| Compound | Space group | System | Theory | Remark | Result | experimental value |
|---|---|---|---|---|---|---|
| orthorhombic ScGe | Cmcm | - | PET-OMAD-S (machine-learned potential) | - | ΔH_f -0.91 eV/atom | - |
| hexagonal LaH2F | P6/mmm | O_H defect, 12.5% O doping | HSEsol | doubtful: the moment doesn't fit the electron count, so bands are partly filled on this k-mesh | calculated largest spacing between adjacent energy levels near the Fermi level 2.949 eV; calculated HOMO-LUMO gap 0.000 eV; total magnetic moment per cell 0.777 μ_B; maximum local spin moment 0.145 μ_B | - |
| hexagonal MoSeTe | P-6m2 | Sb_Mo defect (next to 6 Se), 1 in every 8 substituted | rev-vdW-DF2 | - | calculated HOMO-LUMO gap 0.000 eV | - |
| monoclinic TiGeSi | C2/c | neutral Ge_Ti defect, calculated in a cell of 36 atoms | LDA | - | density of states N(E) averaged over approximately E_F ± 0.4 eV 0.424 states/eV per atom | - |
| HfGe2 | Cmcm | (001) surface, 7.5 Å film | GGA-PBEsol | doubtful | density of states N(E) averaged over approximately E_F ± 0.2 eV 0.361 states/eV per atom | - |
| PbSnSe2 | - | 2D sheet | r²SCAN | doubtful: it includes the strain energy of another functional's geometry | mixing energy relative to isostructural SnSe and PbSe sheets -0.295 meV per atom | - |
| B27 FeB | - | (001) surface plane, 7.9 Å thin film | r²SCAN | doubtful | WF 4.61 eV | FeB (Pnma): work function = 3.6 eV |
| monoclinic BiIn2Ag3O6 | C2/m | - | GGA-PBEsol | - | polycrystalline shear modulus in the Voigt-Reuss-Hill approximation 27.18 GPa; Young's modulus (Voigt–Reuss–Hill average) 75.54 GPa; largest normal-mode wavenumber at the simulation cell's Brillouin-zone center 576.0 cm^-1; isotropic Poisson ratio (VRH) 0.390; v_L (polycrystal) 4.454 km s⁻¹; polycrystalline transverse sound velocity 1.895 km s⁻¹ | - |